First-principles data

We ran hybrid DFT (HSE06) on the Sc<sub>6</sub>Sb<sub>5</sub>Te(010) surface in C2/m (6.2 Å thick layer) (remark: doubtful: it includes the strain energy of another functional's geometry) and found that its specific surface energy is 1.26 J m-2.
We ran DFT (r2SCAN) on the NiAu<sub>2</sub>Sn<sub>4</sub>(001) surface in C2/m (5.8 Å thick layer) and found that its specific surface energy is 0.75 J m-2.